Computed values

C13H12O2S2 in P-1, triclinic by r2SCAN+rVV10 → minimum C–H interatomic distance 1.08 Å, shortest C–C distance 1.39 Å, minimum O–S interatomic distance 1.50 Å
BaSnO3 in R-3m by DFT (r2SCAN) → minimum Sn–O interatomic distance 2.01 Å, minimum Ba–O interatomic distance 2.96 Å